| crystal | space group | system | functional | remark | Sr self-force constant along the softest principal axis [eV/Å²] | on-site force constant of Sr along the intermediate principal axis [eV/Å²] | Sr self-force constant along the stiffest principal axis [eV/Å²] |
|---|---|---|---|---|---|---|---|
| 3C-carborundum | #216 | Sr at the Si position, charge +2, 2 unpaired electrons | HSE06 hybrid DFT | its small supercell probably lowers the symmetry; from a small supercell, whose images affect the defect strongly | 10.7 | 12.2 | 12.4 |